Calculated properties

GGA-PBEsol gives Sr2MgP2 in Cmc21 an incompressibility of 47 GPa.